{"compound": "Hf2MoSiC4", "space_group": "P3m1", "system": "Ti substituting for Hf (site 1 of 2), 1 in 8", "method": "PET-OMat-S (machine-learned potential)", "remark": "doubtful: it relaxed to a cell whose proportions differ from the given one's by over 8%", "substitution energy [eV]": 0.01}
{"compound": "Ti₄Ge₃Si₅", "space_group": "C2", "system": "Al_Ge center (site 2 of 3), substitution level 1/9", "method": "PET-OMAD-S (machine-learned potential)", "substitution energy [eV]": 0.22}
{"compound": "SnSi₃", "space_group": "P4̄m2", "system": "Ga_Sn center, substitution level 1/8", "method": "DFT-PBEsol", "substitution energy [eV]": 0.02}
{"compound": "In₂Ga₂Se₃Te", "space_group": "P3m1", "system": "Sb_Se center (site 1 of 3), substitution level 1/12", "method": "MACE-MPA-0+D3(BJ) (machine-learned potential)", "substitution energy [eV]": 1.48}
{"compound": "In₃Al₄P₃As₄", "space_group": "R3m", "system": "Si_P center (site 3 of 3), substitution level 1/12", "method": "r2SCAN+D3(BJ)", "remark": "doubtful", "substitution energy [eV]": 2.12}
{"compound": "stannite-type CZTS", "system": "In_Sn center, substitution level 1/4", "method": "DFT-PBE", "remark": "doubtful: it includes the strain energy of another functional's geometry", "substitution energy [eV]": -0.43}
{"compound": "InGa₂N₃", "space_group": "P3m1", "system": "Ge_In center (site 1 of 2), substitution level 1/6", "method": "DFT (LDA)", "remark": "doubtful", "substitution energy [eV]": -0.83}
{"compound": "GaB2P3", "space_group": "P3m1", "system": "Se substituting for P (next to 1 B), 1 in 12", "method": "SCAN", "remark": "doubtful: it includes the strain energy of another functional's geometry", "substitution energy [eV]": 1.16}